We ran HSE12s on FeIr5 (010) (space group Cm) (film 5.4 angstroms in thickness) and found that its magnetic moment is 1.25 μB per atom.
When Ag2CuSnSe4 (100) (space group I-4) (film 8.8 angstroms in thickness) is calculated with HSEsol, the near-Fermi-level density of states (DOS, window half-width ≈ 0.2 eV) is 0.310 states/eV per atom.
We ran optB88-vdW on a Ca-for-Na substitution in KNaTa2O6 (space group Fm-3m) (1 of 4 replaced) and found that its computed largest gap near EF is 2.413 eV and its computed HOMO-LUMO energy gap ΔEHL is 0.000 eV.
We ran hybrid DFT (HSE06) on Co2FeSi (space group Pm-3m) and found that its computed energy gap is 0.00 eV.